First-principles data

Within r2SCAN meta-GGA, C (space group Fd-3m) (in shear on (001) along [110], other stresses relaxed) is found to have a stiffness of the softest long-wavelength acoustic mode at a shear strain of 14% of 385.1 GPa and a stiffness of the softest long-wavelength acoustic mode at a shear strain of 17.5% of 290.8 GPa.
Within HSE06 hybrid DFT, a Si dangling bond (backed by three Si, a model of the Pb1 centre) near the interface of Si4O5N2 on Si(001) (1.0 Å into the Si from interface 2, total charge 0, reaction: Si-H + H′2 → Si-H′ + HH′) (remark: one path at one site in one model; this method missed its lab check) is found to have a forward activation energy of 3.29 eV, a reverse activation energy of 3.29 eV and a ΔE_rxn of 0.00 eV.
the reaction RuCp2(g) + CH3CH2OH(g) → Ru(s) + 2 CpH(g) + CH3CHO(g) was studied in rev-vdW-DF2 (remark: this method missed its lab check, putting depositions too far uphill), where its reaction energy (electronic) equals 0.91 eV, its Gibbs free energy of reaction at 200 °C and 1 bar partial pressure of each gas equals -0.18 eV, its Gibbs free energy of reaction at 300 °C and 1 bar partial pressure of each gas equals -0.38 eV and its Gibbs free energy of reaction at 400 °C and 1 bar partial pressure of each gas equals -0.57 eV.
Within ωB97M-V without VV10//ωB97X-D3(BJ), gaseous SiCl2(NEt2) (name: dichloro(diethylamido)silicon) is found to have a permanent electric dipole moment of 3.10 D.